Computed values

When orthorhombic Fe2Nb3V3 in Fmmm is calculated with DFT-PBEsol, the energy of mixing from Nb3Fe and V3Fe in the P4/mmm structure is 93.24 meV/atom.